{"compound": "orthorhombic BN", "space_group": "Fmm2, #42", "system": "-1.5% biaxial strain in the (010) plane", "method": "LDA", "lowest Γ-point phonon frequency excluding acoustic modes (imaginary reported as negative) [cm^-1]": 743.9}
{"compound": "Ge2STe", "space_group": "Pm", "system": "+4.5% shear strain between [001] and [010]", "method": "PBEsol", "lowest Γ-point phonon frequency excluding acoustic modes (imaginary reported as negative) [cm^-1]": 56.09}
{"compound": "Li2IrGa", "space_group": "F-43m", "method": "PBEsol", "lowest Γ-point phonon frequency excluding acoustic modes (imaginary reported as negative) [cm^-1]": 174.2}
{"compound": "rhombohedral Pb2SSe", "space_group": "R-3m, #166", "system": "+1% biaxial strain in the (0001) plane", "method": "PBEsol", "lowest Γ-point phonon frequency excluding acoustic modes (imaginary reported as negative) [cm^-1]": 50.01}
{"compound": "monoclinic SnGe4Si7", "space_group": "Cm, #8", "method": "PET-MAD-S 1.6 (machine-learned potential)", "lowest Γ-point phonon frequency excluding acoustic modes (imaginary reported as negative) [cm^-1]": 51.90}
{"compound": "beta-PbF2", "system": "+3% biaxial strain in the (111) plane", "expt.": "unstrained PbF2 (fluorite, Fm-3m): electronic permittivity = 2.9 (approximate value); unstrained PbF2 (β, Fm-3m): refractive index = 1.731 (high-frequency electronic limit, n infinity)", "method": "BLYP", "lowest Γ-point phonon frequency excluding acoustic modes (imaginary reported as negative) [cm^-1]": 60.01, "relative permittivity ε_r (electronic contribution, averaged over directions)": 3.140, "n_∞ (orientational average)": 1.772, "linear birefringence (e-ray index minus o-ray index)": 0.010}
{"compound": "orthorhombic Ti3Zn", "space_group": "Pmm2, #25", "method": "PET-OMat-S (machine-learned potential)", "lowest Γ-point phonon frequency excluding acoustic modes (imaginary reported as negative) [cm^-1]": 76.01}
{"compound": "monoclinic Ga4PSb2As", "space_group": "Pm, #6", "method": "MACE-MPA-0 (machine-learned potential)", "lowest Γ-point phonon frequency excluding acoustic modes (imaginary reported as negative) [cm^-1]": 51.64}
{"compound": "orthorhombic Na2PtO2", "space_group": "Immm, #71", "system": "+1% uniaxial strain along [001]", "method": "PBE", "lowest Γ-point phonon frequency excluding acoustic modes (imaginary reported as negative) [cm^-1]": 115.9, "relative permittivity ε_r (electronic contribution, averaged over directions)": 4.431, "n_∞ (orientational average)": 2.105}
{"compound": "NiAgCuIn", "space_group": "Pmmm", "method": "vdW-DF-cx", "lowest Γ-point phonon frequency excluding acoustic modes (imaginary reported as negative) [cm^-1]": 85.68}
{"compound": "monoclinic In2GaAlSe6", "space_group": "Cm, #8", "method": "SevenNet-0 (machine-learned potential)", "lowest Γ-point phonon frequency excluding acoustic modes (imaginary reported as negative) [cm^-1]": 34.80}
{"compound": "tetragonal LiAuPbN2", "space_group": "P-4m2, #115", "method": "PBEsol", "lowest Γ-point phonon frequency excluding acoustic modes (imaginary reported as negative) [cm^-1]": -92.13}
{"compound": "trigonal ZrSe2", "space_group": "P-3m1, #164", "system": "-4.5% uniaxial strain along [11-20]", "method": "PBE+rVV10L", "lowest Γ-point phonon frequency excluding acoustic modes (imaginary reported as negative) [cm^-1]": 107.7}
{"compound": "trigonal Cd2SeTe", "space_group": "P3m1, #156", "system": "-0.5% biaxial strain in the (11-20) plane", "method": "LDA", "lowest Γ-point phonon frequency excluding acoustic modes (imaginary reported as negative) [cm^-1]": 28.06}
{"compound": "tetragonal MgZnO2", "space_group": "P4/mmm, #123", "method": "vdW-DF-cx", "lowest Γ-point phonon frequency excluding acoustic modes (imaginary reported as negative) [cm^-1]": 177.0}
{"compound": "HfZrC2", "space_group": "R-3m", "system": "+2% biaxial strain in the (0001) plane", "method": "PET-MAD-S 1.6 (machine-learned potential)", "lowest Γ-point phonon frequency excluding acoustic modes (imaginary reported as negative) [cm^-1]": 133.8}
{"compound": "ZrGeO4", "space_group": "Cmmm", "method": "PBEsol", "lowest Γ-point phonon frequency excluding acoustic modes (imaginary reported as negative) [cm^-1]": 122.6, "relative permittivity ε_r (electronic contribution, averaged over directions)": 4.936}
{"compound": "SnGe", "space_group": "P63mc", "system": "-1.2% biaxial strain in the (11-20) plane", "method": "GFN1-xTB (tight binding)", "lowest Γ-point phonon frequency excluding acoustic modes (imaginary reported as negative) [cm^-1]": 22.69}
{"compound": "layered hexagonal AlN", "space_group": "P63/mmc, #194", "system": "started as P63/mmc", "method": "PBE", "remark": "doubtful", "lowest Γ-point phonon frequency excluding acoustic modes (imaginary reported as negative) [cm^-1]": 201.3}
{"compound": "TaRu3", "space_group": "Pm-3m", "method": "PET-OMat-S (machine-learned potential)", "lowest Γ-point phonon frequency excluding acoustic modes (imaginary reported as negative) [cm^-1]": 104.7}
{"compound": "rhombohedral Be3CdS3Se", "space_group": "R3m, #160", "method": "PBEsol", "lowest Γ-point phonon frequency excluding acoustic modes (imaginary reported as negative) [cm^-1]": 44.38}
{"compound": "monoclinic CdZn2Te3", "space_group": "Cm, #8", "system": "Cm order with 44% unlike pairs", "method": "Stillinger-Weber (force field)", "lowest Γ-point phonon frequency excluding acoustic modes (imaginary reported as negative) [cm^-1]": 54.22}
{"compound": "cubic AgCuPdBi", "space_group": "F-43m, #216", "method": "r²SCAN", "lowest Γ-point phonon frequency excluding acoustic modes (imaginary reported as negative) [cm^-1]": 77.63}
{"compound": "tetragonal Fe2PtPd9", "space_group": "P4/mmm, #123", "method": "EAM (force field)", "lowest Γ-point phonon frequency excluding acoustic modes (imaginary reported as negative) [cm^-1]": 69.50}
{"compound": "InS", "system": "nanosheet", "method": "PET-OMAD-S (machine-learned potential)", "lowest Γ-point phonon frequency excluding acoustic modes (imaginary reported as negative) [cm^-1]": 32.22}
{"compound": "Sn2ZnS3", "space_group": "P-3m1", "method": "PET-OMAD-S (machine-learned potential)", "lowest Γ-point phonon frequency excluding acoustic modes (imaginary reported as negative) [cm^-1]": -39.39}
{"compound": "trigonal HfSiC2", "space_group": "P3m1, #156", "method": "PBE", "lowest Γ-point phonon frequency excluding acoustic modes (imaginary reported as negative) [cm^-1]": 31.85}
{"compound": "Hg5S3Se2", "space_group": "R-3m", "method": "MACE-MPA-0 (machine-learned potential)", "lowest Γ-point phonon frequency excluding acoustic modes (imaginary reported as negative) [cm^-1]": -127.1}
{"compound": "trigonal RuCuAl", "space_group": "P3m1, #156", "system": "at 9 GPa", "method": "PBEsol", "lowest Γ-point phonon frequency excluding acoustic modes (imaginary reported as negative) [cm^-1]": 114.7}
{"compound": "defect chalcopyrite ZnIn2Se4", "method": "PET-OMAD-S (machine-learned potential)", "lowest Γ-point phonon frequency excluding acoustic modes (imaginary reported as negative) [cm^-1]": 64.82}
{"compound": "tetragonal Mg2CdZnO4", "space_group": "P4mm, #99", "system": "+1.6% uniaxial strain along [110], other dimensions held", "method": "MACE-MPA-0 (machine-learned potential)", "lowest Γ-point phonon frequency excluding acoustic modes (imaginary reported as negative) [cm^-1]": 79.29}
{"compound": "MgLiBi", "space_group": "F-43m", "method": "r2SCAN+D3(BJ)", "lowest Γ-point phonon frequency excluding acoustic modes (imaginary reported as negative) [cm^-1]": 129.2}